DFT results

hydroxylated α-Al2O3(0001), with 15.3 bridging OH per nm², reaction O-H* + O-GaMe2* → (O)2GaMe* + CH4 (later ligand exchange; following O-H* + GaMe3 → O-GaMe2* + CH4; the grafted Ga is bonded to one O and one OH of the surface), 1.37 nm² cell by HSE06-D3(BJ)//r2SCAN+rVV10 (remark: not checked against measurements) -> reaction energy with products at infinite separation -0.35 eV, energy change of reaction up to the adsorbed products -0.56 eV, desorption energy of the gaseous product 0.20 eV